First-principles data

According to HSE06, Sr3CaSe8 [P2] has an alloy formation enthalpy from the C2/c parent compounds SrSe2 and CaSe2 of 3.654 meV per atom.